{"compound": "MoTi₂TaP₄", "space_group": "Pmm2", "method": "PBEsol+DMFT", "largest lasting magnetic moment of any d shell in the paramagnetic regime [μ_B]": 0.224, "largest unscreened (instantaneous) d-shell local moment [μ_B]": 1.732, "effective mass enhancement": 1.155}
{"compound": "Al₄NiCuTa₄", "space_group": "Amm2", "method": "PBEsol+DMFT", "largest lasting magnetic moment of any d shell in the paramagnetic regime [μ_B]": 0.054, "largest unscreened (instantaneous) d-shell local moment [μ_B]": 0.983, "effective mass enhancement": 1.038}
{"compound": "MoW₃C₄", "space_group": "Amm2", "method": "PBEsol+DMFT", "largest lasting magnetic moment of any d shell in the paramagnetic regime [μ_B]": 0.027, "largest unscreened (instantaneous) d-shell local moment [μ_B]": 1.699, "effective mass enhancement": 1.015}
{"compound": "CuCoLaCa", "space_group": "Amm2", "method": "PBEsol+DMFT", "largest lasting magnetic moment of any d shell in the paramagnetic regime [μ_B]": 0.272, "largest unscreened (instantaneous) d-shell local moment [μ_B]": 1.436, "effective mass enhancement": 1.278}
{"compound": "NbC", "space_group": "Amm2", "method": "PBEsol+DMFT", "largest lasting magnetic moment of any d shell in the paramagnetic regime [μ_B]": 0.128, "largest unscreened (instantaneous) d-shell local moment [μ_B]": 1.658, "effective mass enhancement": 1.081}
{"compound": "FeZn₅V₂", "space_group": "C222", "system": "constrained to the V₂AlZn₅ lattice", "method": "PBEsol+DMFT", "largest lasting magnetic moment of any d shell in the paramagnetic regime [μ_B]": 2.736, "largest unscreened (instantaneous) d-shell local moment [μ_B]": 3.183}
{"compound": "AlCr₂B", "space_group": "P6₃/mmc", "method": "PBEsol+DMFT", "largest lasting magnetic moment of any d shell in the paramagnetic regime [μ_B]": 0.321, "largest unscreened (instantaneous) d-shell local moment [μ_B]": 1.926, "effective mass enhancement": 1.333}
{"compound": "Pb2Fe2OS2F2", "space_group": "I4/mmm", "method": "PBEsol+DMFT", "largest lasting magnetic moment of any d shell in the paramagnetic regime [μ_B]": 3.775, "largest unscreened (instantaneous) d-shell local moment [μ_B]": 3.808}
{"compound": "Al₂CuRh", "space_group": "Pmmm", "system": "constrained to the AgCuAl₂ lattice", "method": "PBEsol+DMFT", "largest lasting magnetic moment of any d shell in the paramagnetic regime [μ_B]": 0.045, "largest unscreened (instantaneous) d-shell local moment [μ_B]": 1.126, "effective mass enhancement": 1.038}
{"compound": "NbO", "space_group": "P4/nmm", "method": "PBEsol+DMFT", "largest lasting magnetic moment of any d shell in the paramagnetic regime [μ_B]": 0.122, "largest unscreened (instantaneous) d-shell local moment [μ_B]": 1.582, "effective mass enhancement": 1.118}
{"compound": "AlFe", "space_group": "Imma", "system": "at 4 gigapascals", "method": "PBEsol+DMFT", "remark": "doubtful: the cells may differ in a second way, such as a distortion that only some of them made, so their differences needn't come from the stated change", "largest lasting magnetic moment of any d shell in the paramagnetic regime [μ_B]": 1.011, "largest unscreened (instantaneous) d-shell local moment [μ_B]": 1.933, "effective mass enhancement": 2.678}
{"compound": "MoGeSi", "space_group": "I4mm", "method": "PBEsol+DMFT", "largest lasting magnetic moment of any d shell in the paramagnetic regime [μ_B]": 0.035, "largest unscreened (instantaneous) d-shell local moment [μ_B]": 1.686, "effective mass enhancement": 1.059}
{"compound": "CoAs", "space_group": "Pnma", "method": "PBEsol+DMFT", "largest lasting magnetic moment of any d shell in the paramagnetic regime [μ_B]": 0.149, "largest unscreened (instantaneous) d-shell local moment [μ_B]": 1.371, "effective mass enhancement": 1.341}
{"compound": "Au3VTe4", "space_group": "P-43m", "method": "PBEsol+DMFT", "largest lasting magnetic moment of any d shell in the paramagnetic regime [μ_B]": 0.092, "largest unscreened (instantaneous) d-shell local moment [μ_B]": 1.918}
{"compound": "CoV₃Hf₂", "space_group": "R-3m", "method": "PBEsol+DMFT", "largest lasting magnetic moment of any d shell in the paramagnetic regime [μ_B]": 0.232, "largest unscreened (instantaneous) d-shell local moment [μ_B]": 1.913, "effective mass enhancement": 1.258}
{"compound": "NiMn₃As", "space_group": "P-4m2", "system": "constrained to the Mn₃PtAs lattice", "method": "PBEsol+DMFT", "largest lasting magnetic moment of any d shell in the paramagnetic regime [μ_B]": 3.413, "largest unscreened (instantaneous) d-shell local moment [μ_B]": 3.607}
{"compound": "RhMnTe", "space_group": "F-43m", "method": "PBEsol+DMFT", "largest lasting magnetic moment of any d shell in the paramagnetic regime [μ_B]": 3.892, "largest unscreened (instantaneous) d-shell local moment [μ_B]": 3.992}
{"compound": "WTi3", "space_group": "Cmmm", "method": "PBEsol+DMFT", "largest lasting magnetic moment of any d shell in the paramagnetic regime [μ_B]": 0.399, "largest unscreened (instantaneous) d-shell local moment [μ_B]": 1.718, "effective mass enhancement": 1.251}
{"compound": "Zn₄RhSc", "space_group": "F-43m", "method": "PBEsol+DMFT", "largest lasting magnetic moment of any d shell in the paramagnetic regime [μ_B]": 0.008, "largest unscreened (instantaneous) d-shell local moment [μ_B]": 1.112}
{"compound": "CrRb₂H₅", "space_group": "P4/mmm", "method": "PBEsol+DMFT", "remark": "not the ground state", "largest lasting magnetic moment of any d shell in the paramagnetic regime [μ_B]": 3.352, "largest unscreened (instantaneous) d-shell local moment [μ_B]": 3.523}
{"compound": "delafossite CoPdO₂", "space_group": "R-3m", "system": "+0.75% strain applied along the [1-100] axis", "method": "PBEsol+DMFT", "largest lasting magnetic moment of any d shell in the paramagnetic regime [μ_B]": 0.089, "largest unscreened (instantaneous) d-shell local moment [μ_B]": 1.032, "effective mass enhancement": 1.237}
{"compound": "IrPdGe", "space_group": "P4/nmm", "method": "PBEsol+DMFT", "largest lasting magnetic moment of any d shell in the paramagnetic regime [μ_B]": 0.032, "largest unscreened (instantaneous) d-shell local moment [μ_B]": 0.723, "effective mass enhancement": 1.016}
{"compound": "Bi₆Ag₃PtNi₂", "space_group": "R-3", "system": "biaxially strained by +0.5% in the (0001) plane", "method": "PBEsol+DMFT", "largest lasting magnetic moment of any d shell in the paramagnetic regime [μ_B]": 0.055, "largest unscreened (instantaneous) d-shell local moment [μ_B]": 0.958, "effective mass enhancement": 1.107}
{"compound": "RhLaAs", "space_group": "I4₁md", "system": "biaxially strained by -1.5% in the (001) plane", "method": "PBEsol+DMFT", "largest lasting magnetic moment of any d shell in the paramagnetic regime [μ_B]": 0.064, "largest unscreened (instantaneous) d-shell local moment [μ_B]": 1.176, "effective mass enhancement": 1.071}